At the ωB97M-V/SMD//B3LYP-D4 with no outer waters level, [Cu(C$_{6}$H$_{15}$NO$_{3}$)(H$_{2}$O)]²⁺(aq) (trigonal bipyramidal, doublet, ligand bound by 3 alcohol OH and 1 amine N, protonated at coordinated alcohol O ×3; ligand, in any protonation state: triethanolamine) (remark: a structure keeps a stray imaginary mode) shows an intrinsic atomic orbital charge on Cu of 1.39 e, an intrinsic atomic orbital charge on the triethanolamine ligand of 0.50 e, an intrinsic atomic orbital charge on the water ligand of 0.12 e, an intrinsic atomic orbital charge on the most positive H of 0.448 e and a spin population on Cu of 0.72.

According to ωB97M-V/SMD//B3LYP-D4 with no outer waters, aqueous [CuBr2]⁻ (linear, singlet) has an intrinsic atomic orbital charge on Cu of 0.55 e and a mean intrinsic atomic orbital charge per Br ligand of -0.78 e.